Computed values

- Ge2N2O (Cmc21), In substituting for Ge, 1 in 16: DD-r2SCANH calculated maximum gap around the Fermi energy 2.994 eV, calculated energy gap between occupied and unoccupied states 1.840 eV, total spin magnetic moment of the cell 1 Bohr magnetons, highest spin magnetic moment among all atomic sites 0.660 Bohr magnetons